{"compound": "Ca2AuBi", "space_group": "Fm-3m", "method": "r²SCAN+rVV10", "calculated Eg^dir [eV]": 0.20, "calculated energy gap including spin-orbit interaction [eV]": 0.05}